r2SCAN+rVV10 predicts that K₂AuNbSe₄ (#70) has a mean K Bader volume of 22.4 Å^3, a mean Au Bader volume of 26.6 Å^3, a mean Nb Bader volume of 15.1 Å^3 and a mean Se Bader volume of 36.9 Å^3.

r2SCAN+rVV10 predicts that C14H26Cl8Cu2N4O2 (P-1) has a mean N Bader volume of 11.7 Å^3, a mean H Bader volume of 4.2 Å^3, a mean Cu Bader volume of 11.7 Å^3, a mean C Bader volume of 9.5 Å^3, a mean O Bader volume of 14.7 Å^3 and a mean Cl Bader volume of 31.2 Å^3.

DFT (r2SCAN) predicts that W₂MnFe₅B₂ (#127) has a mean W Bader volume of 14.1 Å^3, a mean Mn Bader volume of 10.6 Å^3, a mean Fe Bader volume of 10.3 Å^3 and a mean B Bader volume of 7.8 Å^3.

r2SCAN+rVV10 gives BiSe₂ (#12) a mean Bi Bader volume of 24.9 Å^3 and a mean Se Bader volume of 29.3 Å^3.

DFT (r2SCAN) gives ScZnGa2 (P4/mmm) a mean Sc Bader volume of 11.1 Å^3, a mean Zn Bader volume of 16.6 Å^3 and a mean Ga Bader volume of 19.1 Å^3.

r2SCAN+rVV10 predicts that ordered Ba₀.₅Sr₀.₅Br₂ (#166) has a mean Ba Bader volume of 27.2 Å^3, a mean Sr Bader volume of 20.0 Å^3 and a mean Br Bader volume of 39.3 Å^3.

r2SCAN+rVV10 gives KAlBr₆ (#1) a mean K Bader volume of 22.3 Å^3, a mean Al Bader volume of 5.3 Å^3 and a mean Br Bader volume of 39.8 Å^3.

DFT (r2SCAN) predicts that Rb₅Tc₂O₆ (#15) has a mean Rb Bader volume of 26.7 Å^3, a mean Tc Bader volume of 15.5 Å^3 and a mean O Bader volume of 18.3 Å^3.

DFT (r2SCAN) gives YMg₃ (#221) a mean Y Bader volume of 23.4 Å^3 and a mean Mg Bader volume of 26.0 Å^3.

DFT (r2SCAN) predicts that Fe₂Si (#62) has a mean Fe Bader volume of 10.8 Å^3 and a mean Si Bader volume of 12.7 Å^3.

DFT (r2SCAN) predicts that Cu₂Zn₄Al (#65) has a mean Cu Bader volume of 14.4 Å^3, a mean Zn Bader volume of 13.4 Å^3 and a mean Al Bader volume of 11.4 Å^3.

r2SCAN+rVV10 predicts that Y4Bi2AsP (P2/m) has a mean Y Bader volume of 16.3 Å^3, a mean Bi Bader volume of 41.7 Å^3, a mean As Bader volume of 34.7 Å^3 and a mean P Bader volume of 33.3 Å^3.